{"compound": "hexagonal Zr4AgC2Bi", "space_group": "P-6m2", "method": "hybrid DFT (HSE06)", "remark": "doubtful: it includes the strain energy of another functional's geometry", "energy of formation [eV/atom]": -0.66}
{"compound": "hexagonal LuHI2", "space_group": "P6_3/mmc", "system": "+1.6% uniaxial strain along [11-20]", "method": "HSE06+D3", "lattice constant a [Å]": 3.919, "mean distance to the nearest neighbour [Å]": 2.653, "shortest distance from I to its first shell of neighbours [Å]": 3.065, "longest distance from I to its first shell of neighbours [Å]": 3.083}
{"compound": "tetragonal ZrNbSi2Bi2", "space_group": "P4mm", "system": "-1.2% uniaxial strain along [001]", "method": "DFT-PBEsol", "energy relative to the unstrained cell [meV/atom]": 1.415, "uniaxial stress, positive in tension [GPa]": -1.747}
{"compound": "monoclinic C3H9ClSi", "space_group": "P2_1/m", "method": "DFT (LDA)", "mean electron mass [m_e]": 0.55}
{"compound": "trigonal Ti3Ru4Ir2Al3 intermetallic", "space_group": "P-3m1", "method": "DFT-PBEsol", "calculated band gap [eV]": 0.00}
{"compound": "TlRbK2Cl4", "space_group": "P2/m", "method": "DFT-PBEsol", "static permittivity": 8.6}
{"compound": "Cs4MgCdSi2", "space_group": "C2/m", "method": "DFT (r2SCAN)", "density [g/cm³]": 3.616, "mean distance to the nearest neighbour [Å]": 3.246, "lattice constant a [Å]": 8.542, "lattice constant b [Å]": 11.74, "lattice constant c [Å]": 6.636, "β of the conventional cell [°]": 90.08}
{"compound": "C20H20S2", "space_group": "P-1", "method": "HSE06+D3(BJ)", "remark": "doubtful", "hole mass (harmonic mean over directions) [m_e]": 6.106}
{"compound": "orthorhombic MnNi5Ga6 intermetallic", "space_group": "Immm", "system": "+1% biaxial strain in the (001) plane", "method": "hybrid DFT (HSE06)", "remark": "not the ground state; doubtful: it relaxed to a cell whose proportions differ from the given one's by over 8%", "net moment [μB/atom]": 0.37}
{"compound": "monoclinic PdSn3P4 (palladium tin phosphide)", "space_group": "Pc", "method": "SevenNet-l3i5 (machine-learned potential)", "transverse speed of sound in a polycrystal [km/s]": 1.514, "elastic Debye temperature [K]": 175.0}
{"compound": "tetragonal Li4TiS4 (lithium titanium sulfide)", "space_group": "I-42m", "method": "DFT-PBEsol", "energy of formation [eV/atom]": -1.33}
{"compound": "orthorhombic Mn2Fe4CoNi5 intermetallic", "space_group": "Pmm2", "system": "-1% uniaxial strain along [010]", "method": "hybrid DFT (HSE06)", "calculated band gap [eV]": 0.00}
{"compound": "tetragonal TaVGe (tantalum vanadium germanide)", "space_group": "I4/mmm", "method": "SevenNet-l3i5 (machine-learned potential)", "volume [Å³/atom]": 15.3}
{"compound": "Ba2LuBiO6", "space_group": "C2/m", "method": "MACE-MPA-0 (machine-learned potential)", "volume [Å³/atom]": 15.9}
{"compound": "monoclinic RuPd3Ir2Si3 (ruthenium palladium iridium silicide)", "space_group": "Cm", "method": "TM", "calculated band gap [eV]": 0.00}
{"compound": "trigonal MgHg2Zn3Te6 (magnesium mercury zinc telluride)", "space_group": "P3m1", "method": "DFT-PBEsol", "energy of formation [eV/atom]": -0.35}
{"compound": "Nb2Ga", "space_group": "I4/mmm", "method": "DFT (r2SCAN)", "bulk modulus [GPa]": 168}
{"compound": "orthorhombic Sr2CdBi2 intermetallic", "space_group": "Cmc2_1", "method": "TASK", "hole mass (harmonic mean over directions) [m_e]": 0.191}
{"compound": "CrBO4", "space_group": "I-4", "method": "r2SCAN-L", "remark": "doubtful", "hole mass (harmonic mean over directions) [m_e]": 4.124}
{"compound": "dehydroxylated pyrophyllite (Al2Si4O11)", "space_group": "P-1", "method": "SevenNet-l3i5+D3(BJ) (machine-learned potential)", "energy of formation [eV/atom]": -2.86}
{"compound": "Pd6NiBi", "space_group": "P4/mmm", "system": "+1% uniaxial strain along [001]", "method": "DFT (r2SCAN)", "calculated band gap [eV]": 0.00}
{"compound": "triclinic ordered LiIn0.5Al0.5Se0.75S1.25", "space_group": "P1", "system": "-0.5% biaxial strain in the (100) plane", "method": "DFT-PBEsol", "remark": "doubtful", "hole mass (harmonic mean over directions) [m_e]": 0.623}
{"compound": "trigonal ordered Zn0.5Cd0.5Se0.5Te0.5", "space_group": "P3m1", "method": "PBE0", "calculated smallest direct gap [eV]": 2.340}
{"compound": "tetragonal ordered LaCo2In0.5Ga1.5", "space_group": "P-4m2", "method": "MACE-MPA-0 (machine-learned potential)", "volume [Å³/atom]": 18.2}